GW (G₀W₀@HSE06) predicts that MgGa2SnO6 (P-3m1, no. 164) has an onset of the high-absorption region (α ≥ 10/μm) of 5.871 eV, a reflectivity R(λ = 589 nm) of 8.050 %, a n(589 nm) of 1.792, a k at 589 nm of 0.000, a n(193 nm) of 1.941 and a k at 193 nm of 0.193.
rev-vdW-DF2 predicts that alpha-SeO2 (-3.6% axial strain in the [100] direction) has an onset of the high-absorption region (α ≥ 10/μm) of 3.741 eV, a reflectivity R(λ = 589 nm) of 16.43 %, a n(589 nm) of 2.363, a k at 589 nm of 0.000, a n(193 nm) of 1.521 and a k at 193 nm of 1.422. In the lab, unstrained SeO2 (P42/mbc) shows a refractive index of 1.76 (at 589 nm).
r²SCAN gives ZnHg2S3 (Cc, no. 9) an onset of the high-absorption region (α ≥ 10/μm) of 2.272 eV, a reflectivity R(λ = 589 nm) of 24.71 %, a n(589 nm) of 2.921, a k at 589 nm of 0.381, a n(193 nm) of 2.282 and a k at 193 nm of 1.693.
TM gives 8H-SiC an onset of the high-absorption region (α ≥ 10/μm) of 4.506 eV, a reflectivity R(λ = 589 nm) of 22.54 %, a n(589 nm) of 2.807, a k at 589 nm of 0.000, a n(193 nm) of 3.751 and a k at 193 nm of 1.879. In experiments on SiC (trigonal), the refractive index is 2.654 (293 K).
HSE06 gives MgCd2HgS4 (I-42m) (+1.6% uniaxial strain along [100]) an onset of the high-absorption region (α ≥ 10/μm) of 3.676 eV, a reflectivity R(λ = 589 nm) of 17.28 %, a n(589 nm) of 2.422, a k at 589 nm of 0.006, a n(193 nm) of 2.530 and a k at 193 nm of 1.080.
HSE06 predicts that SrCa2WN4 (Pmn21) has an onset of the high-absorption region (α ≥ 10/μm) of 4.392 eV, a reflectivity R(λ = 589 nm) of 14.30 %, a n(589 nm) of 2.216, a k at 589 nm of 0.000, a n(193 nm) of 2.195 and a k at 193 nm of 1.131.
r²SCAN predicts that Sr4GeSeBr2 (P2/m) (on the lattice of Sr4GeSeI2) has an onset of the high-absorption region (α ≥ 10/μm) of 1.671 eV, a reflectivity R(λ = 589 nm) of 24.11 %, a n(589 nm) of 2.607, a k at 589 nm of 0.856, a n(193 nm) of 1.789 and a k at 193 nm of 0.976.
HSE06+D3 gives Zr2SOH2Br2 (Pm, no. 6) (+1.2% shear, axes [100] and [010]) an onset of the high-absorption region (α ≥ 10/μm) of 3.689 eV, a reflectivity R(λ = 589 nm) of 18.06 %, a n(589 nm) of 2.478, a k at 589 nm of 0.000, a n(193 nm) of 2.589 and a k at 193 nm of 1.529.
revTPSS predicts that KAlSe2 (I4/mcm, no. 140) has an onset of the high-absorption region (α ≥ 10/μm) of 3.985 eV, a reflectivity R(λ = 589 nm) of 17.30 %, a n(589 nm) of 2.425, a k at 589 nm of 0.000, a n(193 nm) of 2.043 and a k at 193 nm of 2.099.
PBEsol predicts that BaZrSnO5 (C2/c, no. 15) has an onset of the high-absorption region (α ≥ 10/μm) of 3.663 eV, a reflectivity R(λ = 589 nm) of 14.03 %, a n(589 nm) of 2.198, a k at 589 nm of 0.000, a n(193 nm) of 1.870 and a k at 193 nm of 0.837.
r²SCAN gives SnV2O6 (C2/c) an onset of the high-absorption region (α ≥ 10/μm) of 1.000 eV, a reflectivity R(λ = 589 nm) of 27.29 %, a n(589 nm) of 2.836, a k at 589 nm of 0.942, a n(193 nm) of 2.113 and a k at 193 nm of 1.458.
r²SCAN predicts that Cs2LaYO4 (P2/m, no. 10) has an onset of the high-absorption region (α ≥ 10/μm) of 5.120 eV, a reflectivity R(λ = 589 nm) of 11.43 %, a n(589 nm) of 2.022, a k at 589 nm of 0.000, a n(193 nm) of 2.457 and a k at 193 nm of 0.826.
PBEsol predicts that RbVBr6 (F-43m, no. 216) (in the unit cell of CsVBr6) has an onset of the high-absorption region (α ≥ 10/μm) of 0.788 eV, a reflectivity R(λ = 589 nm) of 4.810 %, a n(589 nm) of 1.556, a k at 589 nm of 0.072, a n(193 nm) of 1.766 and a k at 193 nm of 0.145.
HSE12 gives Au4TeSeS6 (P1, no. 1) an onset of the high-absorption region (α ≥ 10/μm) of 2.393 eV, a reflectivity R(λ = 589 nm) of 30.74 %, a n(589 nm) of 3.488, a k at 589 nm of 0.039, a n(193 nm) of 2.070 and a k at 193 nm of 1.536.
r²SCAN predicts that Au4Hf2Se5S (Pm) (remark: doubtful: so small a gap may close between the k-points) has an onset of the high-absorption region (α ≥ 10/μm) of 1.661 eV, a reflectivity R(λ = 589 nm) of 40.76 %, a n(589 nm) of 4.014, a k at 589 nm of 1.401, a n(193 nm) of 1.844 and a k at 193 nm of 1.586.
DD-RSH-CAM predicts that Mg3SSe2 (Immm, no. 71) has an onset of the high-absorption region (α ≥ 10/μm) of 5.007 eV, a reflectivity R(λ = 589 nm) of 16.98 %, a n(589 nm) of 2.402, a k at 589 nm of 0.000, a n(193 nm) of 3.602 and a k at 193 nm of 1.846.
HSE06 predicts that MgTe (P42/mnm) (+1% uniaxial strain along [100], other dimensions held) has an onset of the high-absorption region (α ≥ 10/μm) of 4.180 eV, a reflectivity R(λ = 589 nm) of 15.64 %, a n(589 nm) of 2.308, a k at 589 nm of 0.000, a n(193 nm) of 2.163 and a k at 193 nm of 2.130.
GW (G₀W₀@HSE06) predicts that BiF3 (Cmcm, no. 63) has an onset of the high-absorption region (α ≥ 10/μm) of 8.027 eV, a reflectivity R(λ = 589 nm) of 7.326 %, a n(589 nm) of 1.742, a k at 589 nm of 0.000, a n(193 nm) of 2.012 and a k at 193 nm of 0.000. In experiments on BiF3 (cubic, Fm-3m), the refractive index is 1.74 (at 589 nm).
EV93 gives Li2AgF3 (P-3m1) an onset of the high-absorption region (α ≥ 10/μm) of 4.126 eV, a reflectivity R(λ = 589 nm) of 6.980 %, a n(589 nm) of 1.718, a k at 589 nm of 0.000, a n(193 nm) of 1.550 and a k at 193 nm of 0.635.
AM05 gives NaAu3ZrSe2S2 (Cmm2) an onset of the high-absorption region (α ≥ 10/μm) of 1.864 eV, a reflectivity R(λ = 589 nm) of 31.81 %, a n(589 nm) of 3.397, a k at 589 nm of 0.769, a n(193 nm) of 2.328 and a k at 193 nm of 1.350.
DD-RSH-CAM gives MgC2 (P4_2/mnm, no. 136) an onset of the high-absorption region (α ≥ 10/μm) of 6.452 eV, a reflectivity R(λ = 589 nm) of 10.62 %, a n(589 nm) of 1.967, a k at 589 nm of 0.000, a n(193 nm) of 2.751 and a k at 193 nm of 0.149.
LDA gives K2PdH3Cl (Amm2, no. 38) an onset of the high-absorption region (α ≥ 10/μm) of 2.279 eV, a reflectivity R(λ = 589 nm) of 19.26 %, a n(589 nm) of 2.559, a k at 589 nm of 0.109, a n(193 nm) of 1.524 and a k at 193 nm of 0.724.
r²SCAN+D3(BJ) predicts that PICl6 (P-42_1m, no. 113) (external pressure of 4 GPa) has an onset of the high-absorption region (α ≥ 10/μm) of 3.224 eV, a reflectivity R(λ = 589 nm) of 14.62 %, a n(589 nm) of 2.238, a k at 589 nm of 0.000, a n(193 nm) of 1.529 and a k at 193 nm of 0.492.
PBEsol gives Mg2HgZnS4 (Cm, no. 8) ((010) plane strained biaxially by +3%) an onset of the high-absorption region (α ≥ 10/μm) of 2.538 eV, a reflectivity R(λ = 589 nm) of 21.79 %, a n(589 nm) of 2.702, a k at 589 nm of 0.340, a n(193 nm) of 2.215 and a k at 193 nm of 1.506.